Calculated properties

When EuZr(BO3)2 [R-3] is calculated with r²SCAN, the μ_0M is 0.67 T.